formula & case & functional & remark & result \\
\hline
RuF(ads) on Si-precovered Ru(0001) with an Si areal density of 15.7 × 10^14 cm⁻² & 1.02 nm² surface supercell & rev-vdW-DF2 & this method missed its lab check on clean surfaces; the layer is metastable & reaction energy of formation from solid ruthenium, gaseous HF and gaseous H2 -0.61 eV; E_ads − E_ads(clean surface), positive if weaker -0.86 eV \\
a-InGaZnO4 at a low density of 5.53 g/cm³ & O atom (bonded to 1 In, 1 Ga and 1 Zn; 2.38 Å from the defect) at an O vacancy (charge 0; the missing O was bonded to 2 In and 2 Ga; nearest metals Ga at 1.7 Å, In at 1.8 Å, In at 2.4 Å, Ga at 2.5 Å and In at 3.3 Å) & r2SCAN & not checked against measurements; a learned potential made the glass; with the core hole its sign may differ & initial-state O 1s core-level shift (CLS) from the mean O binding energy in the defect-free film 0.23 eV; change in the atom's initial-state O 1s binding energy on introducing the defect 0.25 eV \\
gas-phase reaction Pb(OiPr)2 → Pb(OiPr) + OiPr & - & a collision-limit estimate on PBE0-D3(BJ) & not checked against measurements & upper limit of log10 k∞ (k∞ in s⁻¹) at 200 °C -9.8; upper limit of log10 k∞ (k∞ in s⁻¹) at 300 °C -4.6; upper limit of log10 k∞ (k∞ in s⁻¹) at 400 °C -1.0 \\
amorphous SiO2 with 4.1 OH per 100 Å² of surface & inhibitor layer of pyridine (bound by pyridine → pyridine*), A = 1.45 nm², θ = 0.7 molecules nm⁻² & r2SCAN+rVV10 & one patch of a glass that a learned potential made; the slab has a lower form; this layer may not form & van der Waals surface coverage 0.22; largest opening diameter 9.9 Å; ⟨z_top⟩ of the adsorbed molecules relative to the surface 1.0 Å \\
bare W(110) & reaction Hf(NMe2)4 → C8H23HfN4* + H* (by C-H scission; Hf(NMe2)4 = tetrakis(dimethylamido)hafnium) at a full inhibitor layer of acetylacetone (enol) (bound by Hacac → C5H7O2* + ½ H2; 2.7 per nm²), 1.48 nm² cell, gas at 10 Pa & transition-state theory on rev-vdW-DF2//r2SCAN+rVV10 & not checked against measurements; a product has no bond to the surface, and might desorb; an unconfirmed saddle; assumes that the H is carried off; with estimated vibrations & log10(r_net / s⁻¹) per site at 150 °C, competing reactions neglected -19.6; log10(r_net / s⁻¹) per site at 250 °C, competing reactions neglected -17.2; log10(r_net / s⁻¹) per site at 350 °C, competing reactions neglected -15.5 \\
BCl* on Mo(321) & - & r2SCAN+rVV10//rev-vdW-DF2 & the same calculation in rev-vdW-DF2 missed its lab check; some starts fell apart, so it may be short-lived & formation energy relative to BH3(g), HCl(g) and H2(g) -3.18 eV \\
clean (-111)-oriented monoclinic HfO2 surface & F atom (in C4F5; bonded to C, and to Hf of the surface) of reacted hexafluorobutadiene (split into C4F5 (on Hf and O) and F (on Hf)), θ = 0.76 nm⁻² & HSE06 ΔSCF on r2SCAN+rVV10 geometries & not checked against measurements; other products may be lower & F 1s core-level shift relative to F bonded to C in gas-phase C4F6 (heavy-atom neighbor at 1.35 Å) -0.79 eV \\
gaseous Cu(acac)(OH2)⁺ & doublet, cation of: (acetylacetonato)(aqua)copper & ωB97X-D3(BJ) & a structure keeps a stray imaginary mode & Hirshfeld atomic charge of Cu 0.75 e; acac ligand charge (Hirshfeld) 0.00 e; Hirshfeld charge on the aqua ligand 0.25 e; integrated spin density on the Cu atom (Hirshfeld partitioning) 0.63; Hirshfeld spin population on the acetylacetonato ligand 0.35; Hirshfeld spin population on the aqua ligand 0.02 \\
H-covered Si(110) surface, apart from the reacting sites & reaction GeH3* → GeH* + H2(g) (elimination from an adsorbed fragment; the group's H leaves with one of its own H atoms) at two bonded surface atoms (Si-GeH3 and Si-H), surface cell area 1.25 nm² & r2SCAN+rVV10 & the surface rearranged as it relaxed & change in the reaction energy on including ZPE, with the products fully separated -0.16 eV \\
amorphous silicon nitride with 20 at.% incorporated H (SiN:H, simulated as Si44N62H26) & reaction Si-N + H2 → Si-H + H-N of one molecule with one Si-N bond, at the saddle point for one 1.75 Å bond chosen for a low-lying saddle, Si under attack bound to 4 N, departing N bound to 3 Si at 116° and 133° from the bond & r2SCAN+rVV10 & the glass is a bond-switching model; other bonds change too; the attacked bond doesn't fully break & imaginary normal-mode frequency with the remainder of the glass matrix immobilized 1228 cm-1; r(Si_attacked–N_leaving) 1.94 Å; d(Si–H) between the attacked atom and the attacking atom from the molecule 1.65 Å; distance between the attacking H of the molecule and the transferred H 0.98 Å; distance between the leaving-group nitrogen and the transferring hydrogen 1.42 Å \\
HfO2 in the tetragonal P42/nmc phase with 12.5% lutetium and 12.5% niobium substitution on the cation sublattice & fully relaxed, single Hf24Lu4Nb4O64 SQS & PBEsol & not checked against measurements & shortest pseudocubic lattice parameter 5.065 Å; second-longest pseudocubic lattice parameter 5.082 Å; long-axis lattice parameter of the pseudocubic cell 5.159 Å \\
TiN(111) with a mixed O/OH termination (O:OH = 2:1) filling all sites of the next N layer & Zr atom (bonded to 4 Cl, and to O of the surface) of intact adsorbed ZrCl4, θ = 1.08 nm⁻² & PBEsol ΔSCF on r2SCAN+rVV10 geometries & not checked against measurements; an idealized termination; less sure for a transition metal in a compound & Zr 3d5/2 chemical shift from zirconium bonded to 4 Cl in the free ZrCl4 molecule, vacuum-referenced by adding the adsorbate-free surface's work function -4.10 eV \\